Ti6CoS2 in P-62m, (10-10) surface, 11.6 Å film / DFT-PBEsol / DOS within ~0.2 eV of EF 0.890 states/eV per atom / spin polarization near the Fermi level 2.56 % / maximum local spin moment 0.440 μB
Al9MoWTi in Fmm2, silicon incorporated on the aluminum sublattice (next to 8 Al, 1 Mo, 1 Ti and 2 W), 1 in 27 / rev-vdW-DF2 / DOS within ~0.4 eV of EF 0.383 states/eV per atom
Ga2MgAg2Y2 in C2/m / DFT (r2SCAN) / transverse wave speed cT in a polycrystalline solid 2.241 km s⁻¹ / elastic-constant Debye temperature TD 269.6 K
Ti2ZnAl3, (100) film, about 8 Å thick (on the ordered crystal's own axes), with Sn for the outermost Al / DFT (r2SCAN) / DOS within ~0.2 eV of EF 0.548 states/eV per atom
V6Ni6O19Cl2 in P1, close pair / r²SCAN+rVV10 (remark: doubtful: it includes the strain energy of another functional's geometry) / defect–defect interaction energy (negative if attractive) -0.723 eV
Pb6S5 (110) surface in C2/m, 11.8 Å film / DFT-PBEsol / γ_surf 0.34 J/m^2
SnHf2GeO8 in Cmm2, neutral germanium on the tin site, 48-atom cell, from the pure elements / DFT-PBEsol / defect formation enthalpy ΔHf 0.40 eV
Ga2NiRh3 (11-20) surface in P-3m1, 6.3 Å film / DFT (r2SCAN) / γ_surf 1.86 J/m^2
AlCr2TiC2 in P6_3/mmc, silicon incorporated on the carbon sublattice, 1 in 16 / DFT (r2SCAN) / lattice parameter a 2.998 Å / unit-cell edge length c 17.82 Å / average nearest-neighbor distance at the 6-coordinate dopant site 2.288 Å / per-atom volume change ΔV/V0 2.489 %
Ti4Co7Ge3Si3 in R3m / DFT (LDA) / DOS within ~0.4 eV of EF 0.751 states/eV per atom
CrTe2I in C2/m, neutral Cr vacancy, 24-atom cell / r²SCAN+D3(BJ) (remark: doubtful) / average outward displacement of the defect's nearest neighbors -0.007 Å / greatest distance moved by any host atom 0.361 Å
YAgS2 in C2, (100) surface, 16.6 Å film / DFT (r2SCAN) / mean nearest-neighbour distance 2.575 Å / film thickness t from the outermost nuclear positions 16.21 Å / minimum atomic pair distance r_min 2.420 Å
Al4GaNAs4 in Cm / DFT-PBEsol / E_form -0.43 eV per atom
PuI3 in Cmcm, sheet, 1 layer / rVV10 / net magnetic moment μ 1.25 μB/atom
Mo3WNb2 (010) surface in Cmmm, 13.5 Å film / PET-OMAD-S (machine-learned potential) / γ_surf 2.98 J/m^2
Ru7B3 in P6_3mc, platinum incorporated on the ruthenium sublattice (site 1 of 3), 1 in 28 / DFT (r2SCAN) / lattice parameter a 7.476 Å / unit-cell edge length c 4.702 Å / average nearest-neighbor distance at the 3-coordinate dopant site 2.204 Å / per-atom volume change ΔV/V0 0.406 %
Pd4PtMg (010) surface in Cmmm, 5.8 Å film / hybrid DFT (HSE06) (remark: doubtful: it includes the strain energy of another functional's geometry) / γ_surf 1.48 J/m^2
Ga2AlFe6B6 in C2/m / DFT-PBEsol / atomic volume 9.0 Å³/atom
Co4RhTa in F-43m / PBEsol+DMFT / maximum dynamically screened moment of a d shell in the paramagnetic state 0.596 μB / maximum instantaneous local moment of a d shell 1.548 μB
VWNbTaS8 in Pmm2 / r²SCAN+D3(BJ) / DOS within ~0.4 eV of EF 0.300 states/eV per atom / maximum local spin moment 1.307 μB / E_mix (ref. Ta2WVS8 and Nb2WVS8, both Pmm2) -2.937 meV per atom
Ga2In2S3Se3 in C2 / DFT-PBEsol / elastic-constant Debye temperature TD 235.2 K
Fe2La3N3P2 (100) surface in I4/mmm, 3.8 Å film / DFT-PBEsol / DOS within ~0.2 eV of EF 0.323 states/eV per atom / spin polarization near the Fermi level -64.47 % / maximum local spin moment 1.163 μB
MoW4TaN6 in P3m1, neutral tungsten monovacancy (site 1 of 4), 48-atom cell, from the pure elements / hybrid DFT (HSE06) (remark: doubtful: it includes the strain energy of another functional's geometry) / defect formation enthalpy ΔHf 0.32 eV
Heusler AlNi2Hf (110) surface, 10.6 Å film / vdW-DF-cx / DOS within ~0.2 eV of EF 0.616 states/eV per atom
AlAgZr (11-20) surface in P6_3/mmc, 6.8 Å film / DFT-PBEsol / γ_surf 1.66 J/m^2
Pt3Hf2 (001) surface in I4/mmm, 14.6 Å film / hybrid DFT (HSE06) (remark: doubtful: it includes the strain energy of another functional's geometry) / γ_surf 2.32 J/m^2
Ga3FeLa3Ge2 (10-10) surface in P-62m, 12.3 Å film / N12 (remark: doubtful: it includes the strain energy of another functional's geometry) / γ_surf 0.93 J/m^2
Ga4In3Sb7 in P1, neutral indium monovacancy (site 2 of 3), 28-atom cell / hybrid DFT (HSE06) / calculated widest band gap in the vicinity of the Fermi level 0.208 eV / calculated E_LUMO − E_HOMO 0.000 eV
ZnSrSb2 (100) surface in I4/mmm, 6.5 Å film / DFT (r2SCAN) (remark: doubtful: the k-mesh, or the interpolation on it, may be too coarse) / electron work function 3.97 eV
SnCo2Zr2 (100) surface in Cmmm, 3.9 Å film / rev-vdW-DF2 / calculated E_gap 0.00 eV
AlGaBAs3 in Imm2 / vdW-DF3-opt2 (remark: doubtful) / electron effective mass 0.13 m_0
TiRhCu4 in F-43m, neutral Ti vacancy, 24-atom cell, from the pure elements / hybrid DFT (HSE06) (remark: doubtful: it includes the strain energy of another functional's geometry) / defect formation enthalpy ΔHf 3.38 eV